cubic KBaHgBi (F-43m) / PBEsol / formation energy: -0.63 eV/atom
tetragonal HgSc2Se4 (P-42m) / HSE06 / formation energy: -1.26 eV/atom
hexagonal Hf2GaB6 (P6/mmm) / TM / formation energy: -0.54 eV/atom
rhombohedral BaSb2B2O7 (R32) / r2SCAN+D3(BJ)-ATM (remark: doubtful: it includes the strain energy of another functional's geometry) / formation energy: -2.30 eV/atom
rhombohedral ordered InAs0.5Sb0.5 (R3m) / LDA (remark: doubtful: it includes the strain energy of another functional's geometry) / formation energy: -0.11 eV/atom
orthorhombic Ca2Al2Se5 (Ima2) / r2SCAN / formation energy: -1.48 eV/atom
rhombohedral VMoO2 (R-3m) / PBEsol / formation energy: -1.59 eV/atom
tetragonal Mg3Y4Al (P4/mmm) / PBEsol / formation energy: -0.19 eV/atom
L12 TiAl3 (Pm-3m) / RPA@r2SCAN / formation energy: -0.37 eV/atom [experiment: TiAl3 (DO22, I4/mmm): formation enthalpy -146.4 kJ/mol (298 K)]
tetragonal BaMnP (P4/nmm) / PBEsol / formation energy: -0.78 eV/atom
orthorhombic SrMg2Si2O7 (Imm2) / r2SCAN / formation energy: -2.97 eV/atom
Ti2GeSi3 (Pmm2) / r2SCAN / formation energy: -0.31 eV/atom
Ga3Al4P7 (R3m) / PBEsol / formation energy: -0.50 eV/atom
Ca2InSn (P4/mmm) / r2SCAN / formation energy: -0.64 eV/atom
trigonal Ga4Al2AsSb5 (P3m1) / SevenNet-0 (machine-learned potential) / formation energy: -0.18 eV/atom
monoclinic ordered Mg0.75Zn0.25Te (Cm) / BEEF-vdW / formation energy: -0.78 eV/atom